Simulation summary

1. Mg-Y-Cu compound Mg3YCu3 (P63/m, no. 176), (0001)-oriented surface, d_slab = 6.5 Å: LDA workfunction 3.37 eV
2. TiTaNbRh (P4mm), (110) surface, 9.0 Å film: PBEsol workfunction 4.37 eV
3. Ca-Pd-Ag compound Ca5Pd4Ag (P4/mmm, no. 123), (101)-oriented surface, d_slab = 3.4 Å: r2SCAN workfunction 3.05 eV
4. UNi2Sn (Fm-3m), (110) surface, 9.0 Å film: LDA workfunction 3.62 eV
5. FeRh3Al2 (P4/mmm), (101) surface, 5.6 Å film: N12 workfunction 4.02 eV
6. niobium rhodium antimonide (NbRhSb) (F-43m, no. 216), (110)-oriented surface, d_slab = 10.9 Å: HSE06 workfunction 4.57 eV
7. Fe-Al compound Fe2Al (I41/amd, no. 141), (001)-oriented surface, d_slab = 16.7 Å: HSE06 (remark: doubtful) workfunction 4.48 eV
8. La-Ga-Al compound LaGaAl3 (I4mm, no. 107), (100)-oriented surface, d_slab = 6.4 Å: r2SCAN workfunction 4.01 eV